{"formula": "a free-standing (001) film of 6 cation layers cut from monoclinic (P21/c) Hf0.5Zr0.5O2", "case": "Hf and Zr in alternate planes, at -3% biaxial strain, bare", "xc": "r2SCAN+rVV10", "remark": "not checked against measurements", "mean d(M–O_2c) on the lower-E_vac face [Å]": 2.01, "average QTAIM atomic charge of O coordinated to 2 cations at the surface with the lower vacuum level [e]": -1.27, "mean d(M–O_3c) on the lower-E_vac face [Å]": 2.06, "average QTAIM atomic charge of O coordinated to 3 cations at the surface with the lower vacuum level [e]": -1.28, "mean d(M–O_4c) on the lower-E_vac face [Å]": 2.22, "average QTAIM atomic charge of O coordinated to 4 cations at the surface with the lower vacuum level [e]": -1.35}